formula, symmetry, case, method, result
Li4Cu, "I4/mmm, no. 139", -, hybrid DFT (HSE06), D(E) averaged from about 0.2 eV below to about 0.2 eV above EF 0.358 states/eV per atom
VNi2Al, Fm-3m, -, DFT (PBEsol), D(E) averaged from about 0.2 eV below to about 0.2 eV above EF 0.966 states/eV per atom; average Fermi velocity 2.314 10⁵ m/s; Drude plasma energy ħω_p averaged over directions 3.552 eV; direction-averaged resistivity scaling figure of merit (ρ0λ) 10.27 10⁻¹⁶ Ω m²
BaAgZn2Ga, "Imm2, no. 44", -, optB88-vdW, D(E) averaged from about 0.2 eV below to about 0.2 eV above EF 0.510 states/eV per atom
Fe2CoGe, "F-43m, no. 216", -, r2SCAN+SOC, D(E) averaged from about 0.2 eV below to about 0.2 eV above EF 0.662 states/eV per atom; maximum local spin moment 2.814 μB; magnitude of the largest atomic orbital magnetic moment 0.046 μB
Cd4RhCu, "I422, no. 97", -, DFT (PBEsol), D(E) averaged from about 0.2 eV below to about 0.2 eV above EF 0.232 states/eV per atom; polycrystalline shear modulus in the Voigt-Reuss-Hill approximation 27.34 GPa; modulus of elasticity (Hill average) 71.72 GPa; elastic constant C11 94.35 GPa; elastic constant C12 77.38 GPa; elastic constant C13 36.64 GPa
Mo4SnPN2, P-6m2, on the lattice of Ti4SnPN2, hybrid DFT (HSE06), D(E) averaged from about 0.2 eV below to about 0.2 eV above EF 0.436 states/eV per atom
SrRu2GeAs, "I4mm, no. 107", -, LDA (VWN), D(E) averaged from about 0.2 eV below to about 0.2 eV above EF 0.508 states/eV per atom
Ni2CuAl, "I4/mmm, no. 139", "+1% biaxial strain in the (001) plane, other dimensions held", DFT (r2SCAN), D(E) averaged from about 0.2 eV below to about 0.2 eV above EF 0.309 states/eV per atom; average Fermi velocity 7.056 10⁵ m/s; energy relative to the unstrained structure 2.746 meV per atom; ⟨σ∥⟩ (tension positive) 3.753 GPa